[DFT (PBEsol)] wurtzite AlN co-doped with Sr (8.33% of cation sites) and Hf (8.33% of cation sites), unstressed single-domain crystal, disorder represented by a single Al40Sr4Hf4N48 quasirandom cell (remark: the same calculation in r2SCAN+rVV10 missed its lab check): piezoelectric coefficient d33 = 8.9 pm/V, piezoelectric coefficient d31 = -3.7 pm/V, piezoelectric coefficient d15 = -4.5 pm/V, film piezoelectric modulus d33,f under substrate clamping, along c = 5.83 pm/V
[rev-vdW-DF2] CH3C(CH3)OH on Ir(111) (remark: this method missed its lab check): formation energy relative to CH4(g), H2O(g) and H2(g) = 1.60 eV
[scalar-relativistic PBE0] isolated neutral Sr–Pb atom pair, state: lowest found, energy reference: free atoms (remark: not checked against measurements; lacks spin-orbit coupling, which matters here): potential energy of interaction with the atoms 1.8 Å apart = 14.37 eV, potential energy of interaction with the atoms 2 Å apart = 7.069 eV, potential energy of interaction with the atoms 2.2 Å apart = 3.335 eV, potential energy of interaction with the atoms 2.4 Å apart = 1.219 eV, potential energy of interaction with the atoms 2.6 Å apart = -0.196 eV, potential energy of interaction with the atoms 2.8 Å apart = -0.916 eV
[PBE0-D3(BJ)//ωB97X-D3(BJ)] gaseous CoBr(CO)2, name: bromodicarbonylcobalt (remark: not checked against measurements): IP_vert = 8.88 eV, ionization energy (adiabatic) = 8.58 eV, vertical first electron affinity = 1.41 eV, EA_adiab = 1.79 eV, negative-ion vertical detachment energy = 2.05 eV
[RPBE//rev-vdW-DF2] elementary step N(CH3)3* + * → CH3N(CH2)CH3* + H* on θ-CuAl2(001) with Al termination (remark: not checked against measurements): ΔE_rxn (species adsorbed separately) = 0.28 eV
[rev-vdW-DF2] reaction Ru(CH2CHCHCH2)(PhEt)* → Ru(CH2CHCHCH2)* + PhEt* on Ru(0001) precovered with 7.5 NH per nm², 1.59 nm² cell, PhEt: ethylbenzene (remark: the saddle is mainly another motion than the bond's breaking): Ru–C distance in the transition state, breaking bond = 2.63 Å, rigid-slab imaginary frequency at the first-order saddle point, given as a positive number = 91 cm^-1, transition-state net Bader charge of the adsorbate = -0.59 e, E_ZPE(TS) − E_ZPE(IS) = -0.06 eV
[ωB97X-D3(BJ)] gaseous TaEtCl2, name: dichloro(ethyl)tantalum (remark: a ground state's spin is unsure): vibrational zero-point energy = 1.796 eV
[RPBE on rescaled rev-vdW-DF2 geometries] Al-terminated Al3Ta(110) with one Ta atom 4.0 Å below the surface replaced by Ni (remark: the same calculation in rev-vdW-DF2 missed its lab check on pure metals): substitution energy E_sub (Ni from FM bulk Ni, Ta to bulk Ta) = 0.75 eV
[PBE0-D3(BJ)/SMD//B3LYP-D4] aqueous cleavage of the Ge-O bond of GeH2(GeH3)-OH (a cluster model of germanium) by HF with H3O⁺, 3 more waters included explicitly, 1 mol dm⁻³ etchant with its components already associated, proceeds associatively (remark: this method missed its lab check; the change with temperature is unreliable; rough, as its top isn't a saddle): log10 of the Eyring rate constant per bond (s⁻¹) at 80 °C and 1 M preassociated etchant = 9.1
[scalar-relativistic LDA] isolated neutral Fe–Ni atom pair, spin treatment: unrestricted, state: lowest found (remark: unlike r2SCAN's): difference between the numbers of majority- and minority-spin electrons at 0.6 Å = 2, difference between the numbers of majority- and minority-spin electrons at 1.3 Å = 2
[ωB97X-D3(BJ)] gaseous WO2Et2⁻, doublet, anion of: diethyldioxotungsten: vibrational zero-point energy = 3.642 eV
[HSE06 hybrid DFT] Hf0.5Zr0.5O2, tetragonal, S.G. P42/nmc, 37.5% of cation sites occupied by Ce, stress-free, Ce12Hf10Zr10O64 SQS supercell, one configuration (remark: not checked against measurements; the tetragonal cell is distorted, and is tetragonal only on average): one third of the trace of the optical dielectric tensor = 4.97
[a collision-limit estimate on ωB97M-V//PBE0-D3(BJ)] gas-phase reaction TaCl3(OH)2 → TaCl2(OH)2 + Cl (remark: not checked against measurements): log₁₀ of the upper-bound high-pressure-limit rate coefficient in s⁻¹ at 200 °C = -25.2, log₁₀ of the upper-bound high-pressure-limit rate coefficient in s⁻¹ at 300 °C = -17.8, log₁₀ of the upper-bound high-pressure-limit rate coefficient in s⁻¹ at 400 °C = -12.6
[ωB97M-V/SMD//B3LYP-D4] H3O⁺-assisted cleavage of the Si–N bond of Si(NH2)2F-NHSiH3 (a Si3N4 model cluster) by H3PO4 in water, 3 more waters included explicitly, 1 mol dm⁻³ etchant with its components already associated, proceeds associatively (remark: this method missed its lab check): relative Gibbs energy of TS4 (hydrogen transfer, 25 °C, separated reactants taken as zero) = -83.3 kJ/mol, ΔG_IM4 relative to the sum of the isolated reactants (adduct, T = 25 °C) = -117.6 kJ/mol, G_rel of the 5th intermediate (adduct, T = 25 °C, referenced to separated reactants) = -134.6 kJ/mol, free-energy change at 25 °C on going from the separated reactants to the sixth transition state (cleavage of the Si-N bond) = -88.9 kJ/mol, G(product complex) − G(separated reactants) at 25 °C = -129.8 kJ/mol
[PBEsol on r2SCAN+rVV10 geometries] short-circuited NbN(111)/Al0.67Sc0.33N(0001)/NbN(111) capacitor with a wurtzite film and Nb-terminated electrodes, 8 cation layers thick, ordered alloy with minority cations in zigzag chains, rock-salt NbN strained to match the film, abrupt interfaces, single domain (remark: not checked against measurements; the electrode is strained by up to 5.0%; a band edge may be pinned at the Fermi level): Ez in the film (+z along the out-of-plane polarization) = -3.4 MV/cm
[optB88-vdW//rev-vdW-DF2] AlHI2 adsorbate on the Al/Co-terminated CoAl(110) facet (remark: the same calculation in rev-vdW-DF2 missed its lab check on binding energies; an adsorbate has partly split; some starts fell apart, so it may be short-lived): Gibbs free energy change on adsorption (harmonic) at 200 °C and 10 Pa = -1.90 eV, Gibbs free energy change on adsorption (harmonic) at 300 °C and 10 Pa = -1.63 eV, Gibbs free energy change on adsorption (harmonic) at 400 °C and 10 Pa = -1.36 eV
[optB88-vdW//rev-vdW-DF2] breakdown of CCCC already adsorbed on Co/Si-terminated CoSi(100) into CCC* and adsorbed C (remark: the same calculation in rev-vdW-DF2 missed its lab check; the surface itself rearranges): energy barrier for the surface reaction from the adsorbed initial state = 1.02 eV
[r2SCAN+rVV10] InMe3 adsorbed on Si0.5Ge0.5(100)-(2×1), with one Cl on each dimer atom, molecularly adsorbed at 0.82 per nm² (remark: partly dissociated, with a bond stretched by over 18%; one random arrangement of the alloy; at best metastable, as a reacted form is lower in r2SCAN+rVV10; a bond of the surface opens): closest bonding distance of adsorbate In to surface Cl = 2.75 Å, closest bonding distance of adsorbate C to surface Ge = 2.00 Å, largest change in In-C bond length on adsorption = 0.547 Å
[LC-ωPBE-D3(BJ)/SMD//B3LYP-D4] Cl2 + GeH2(GeH3)2 → GeH2Cl(GeH3) + GeH3Cl (in water), pure water as a continuum only, non-dissociated solutes at 1 mol/L (remark: checked against only a few measurements): reaction free energy at 25 °C = -303.4 kJ/mol
[rev-vdW-DF2] NHN on Mo(110): shortest interfacial N–Mo bond, adsorbate N to surface Mo = 2.01 Å, N–N bond length in the adsorbate = 1.43 Å, d(N–H) in the adsorbate = 1.03 Å
[r2SCAN meta-GGA] a-In-Zn-O (cation ratio In:Zn = 1:1), O atom (bonded to 3 In and 1 Zn; 3.63 Å from the defect) at an O vacancy (charge 0; the missing O was bonded to 1 In and 3 Zn; nearest metals In at 1.7 Å, Zn at 1.7 Å, Zn at 1.7 Å, Zn at 2.6 Å and Zn at 3.3 Å) (remark: such values missed their lab check; a learned potential made the glass): ¹⁷O C_Q = -2.79 MHz, ηQ = 0.43
[PBE0-D3(BJ)/SMD//B3LYP-D4 with 12 explicit outer waters] ligand exchange between [TiOF3(OH)]²⁻ and HF in water (yielding [TiOF4]²⁻ + H2O) (remark: not checked against measurements, and ωB97M-V/SMD's mean absolute error on binding constants is 1.8 log units): logarithmic equilibrium constant log K at 25 °C = 5.5
[ωB97X-D3(BJ)] gas-phase oxidative addition Rh(hfac)(CO)2 + SiH4 → RhH(SiH3)(hfac)(CO)2, hfac: hexafluoroacetylacetonate: singlet TS entropy relative to isolated reactants (T = 298 K, p = 1 bar) = -133.6 J/(mol K), zero-point energy correction to the activation enthalpy from separated reactants (singlet pathway) = 3.8 kJ/mol
[DD-PBE0 on HSE06 geometries] MgO (Fm-3m), C on O's site, charge +1, spin 3/2, about Oh symmetry (remark: such values missed their lab check; not corrected for spin contamination; values under 150 MHz may be the supercell's): DSS = -1 MHz, absolute value of the rhombic ZFS parameter E (spin-spin part) = 0.00 MHz
[scalar-relativistic Hartree-Fock] isolated neutral N–Hg atom pair, state: lowest found, energy reference: free atoms (remark: not checked against measurements): potential energy of interaction with the atoms 0.5 Å apart = 885.2 eV, potential energy of interaction with the atoms 0.6 Å apart = 491.4 eV, potential energy of interaction with the atoms 0.7 Å apart = 281.1 eV, potential energy of interaction with the atoms 0.8 Å apart = 167.1 eV, potential energy of interaction with the atoms 0.9 Å apart = 103.0 eV, potential energy of interaction with the atoms 1 Å apart = 65.19 eV
[r2SCAN meta-GGA] InGaZnO4 with an amorphous structure, O atom (neighbours Zn at 1.98 Å (which has 5 O), Zn at 2.09 Å (4 O), In at 2.14 Å (4 O), In at 2.36 Å (3 O); 3.03 Å from the defect) at an O vacancy holding one H (charge -1; as H on metal; the missing O was bonded to 2 In, 1 Ga and 1 Zn; nearest metals Zn at 1.6 Å, Ga at 2.2 Å, In at 2.4 Å, Ga at 3.1 Å and In at 3.3 Å) (remark: not checked against measurements; a learned potential made the glass; metals trap two of the electrons, and in HSE06 such forms are almost never as stable as charge +1; without the cell's charged background, about 0.2 eV higher per unit of positive charge; with the core hole its sign may differ): initial-state ΔBE(O 1s) vs. the O mean in the defect-free film = 0.22 eV, initial-state contribution to the O 1s binding energy shift, referenced to the same atom with no defect present = 0.87 eV
[optB88-vdW//rev-vdW-DF2] CH2CHCH* → CHCHCH* + H* on the Si-terminated (10-11) surface of hexagonal MoSi2 (remark: the same calculation in rev-vdW-DF2 missed its lab check): energy barrier for the surface reaction from the adsorbed initial state = 0.62 eV
[PBEsol ΔSCF on r2SCAN+rVV10 geometries] a-Al2O3 functionalized with OH at 7.2 groups/nm², surface O atom (bonded to H and Al, and to Ga of the adsorbate; level with the adsorbate-free surface's top heavy atom) beside intact adsorbed GaMe3, θ = 0.90 nm⁻² (remark: its lab check passed, but had no case like this; one small patch, and a learned potential made the glass; the surface is metastable, as it has a lower form; a bond of the surface opens): O 1s BE (vs. E_vac of the adsorbate-free surface, one-point calibration to experiment) = 536.99 eV, O 1s binding energy shift relative to the substrate peak = 0.95 eV
[r2SCAN meta-GGA] diamond cubic Si, N_i-Te_Si associate, charge +1, Cs symmetry, local vibrational mode: the highest of 3: harmonic wavenumber = 1039 cm^-1, harmonic vibrational frequency (64-site supercell, single k-point) = 1046 cm^-1, harmonic frequency ω with nitrogen-15 substituted for the defect's nitrogen-14 atom = 1011 cm^-1
[r2SCAN+rVV10//rev-vdW-DF2] CH3C(CH)NH2 adsorbed on Si-terminated CoSi2(111) (remark: the same calculation in rev-vdW-DF2 missed its lab check): formation energy relative to CH4(g), NH3(g) and H2(g) = 2.51 eV
[r2SCAN ΔSCF] β-Ga2O3 (C2/m), C on O's site next to a vacancy of O, charge +2, on the O site with 4 Ga at 1.87 to 2.08 Å and the O site with 3 Ga at 1.84 to 1.94 Å, atom: C with 1 O at 1.57 Å and 3 Ga at 1.94 to 2.00 Å, part of the defect (remark: such values missed their lab check): initial-state contribution to the C 1s core-level shift relative to interstitial C in charge state +4 = -6.32 eV
[ωB97X-D3(BJ)] gaseous AsI2⁺, singlet, cation of: arsenic diiodide: vibrational zero-point energy = 0.044 eV